Simulation summary

## monoclinic Ba₅Lu₂Hf₅O₁₈ [Pm, monoclinic]
DFT-HSE06 results
computed bandgap energy: 5.04 eV